Calculations on a substitutional W impurity at the Nb site in potassium niobate (No. 38) (biaxial ε_∥ = -1% on (100), 16.7% W) with DFT (PBEsol) yield a unit cell dimension a of 3.973 Å, a lattice parameter b of 5.625 Å, a lattice parameter c of 5.641 Å, a mean dopant–neighbour distance over the 6 closest atoms of 1.944 Å and a change in average atomic volume of -0.221 %.

Calculations on ordered PbHf0.25Zr0.25Ti0.5O3 (No. 44) with MACE-MPA-0 (machine-learned potential) yield a highest zone-center phonon frequency of the computed cell of 786.2 cm^-1 and a mixing energy relative to Pb2ZrTiO6 and Pb2HfTiO6 in the Amm2 structure of 1.258 meV per atom.

With DFT (PBE), we obtain for Ga5P4As (I-4) an electron effective mass of 0.08 m_e.

Calculations on a substitutional Hf impurity at the Ti site in Ti2Zr3Si3 (No. 193) (sublattice concentration 1/8) with r2SCAN meta-GGA yield a unit cell dimension a of 7.812 Å, a lattice parameter c of 5.354 Å, a mean dopant–neighbour distance over the 8 closest atoms of 2.767 Å and a change in average atomic volume of 0.981 %.

With DFT (PBEsol), we obtain for AgKSb2S4 (No. 5) a formation energy from the elements of -0.43 eV atom⁻¹.

Calculations on Hf5C2N3 (No. 166) with PET-OMAD-S (machine-learned potential) yield an elastic modulus C44 of 192.9 GPa, a Poisson's ratio (Voigt–Reuss–Hill average) of 0.227, a polycrystalline longitudinal sound velocity of 5.891 km s⁻¹, a transverse wave speed c_T in a polycrystalline solid of 3.503 km s⁻¹ and a θ_D^el of 508.3 K.

Calculations on a neutral Li-on-Ag antisite in Li6AgZn (R-3m) (32-atom cell, from the pure elements) with r²SCAN+SOC (remark: doubtful: it includes the strain energy of another functional's geometry) yield a formation enthalpy of 0.60 eV.

With HSE06@PBE, we obtain for the (100) surface of Bi2Se3 (Pnma) (5.8 Å film) a computed band gap of 1.50 eV. Experimentally, bulk Bi2Se3 (tetradymite, R-3m) has a band gap of 0.27 eV (298 K).

With MACE-MPA-0 (machine-learned potential), we obtain for NbTi2ZrN4 (No. 160) a K_0 of 268 GPa.

With r2SCAN meta-GGA, we obtain for the (100) surface of MgZn2Te3 (Imm2) (10.9 Å film) a surface energy σ of 0.33 J/m².

With DFT (PBEsol), we obtain for neutral antisite Si on the Ni sublattice in L21 MnNi2Si (32-atom supercell, elemental reference states) a formation enthalpy of 1.33 eV.

With MACE-MPA-0 (machine-learned potential), we obtain for neutral antisite Zr on the Hf sublattice in ordered Hf0.5Zr0.5O2 (No. 14) (36-atom supercell, elemental reference states) a formation enthalpy of 0.70 eV.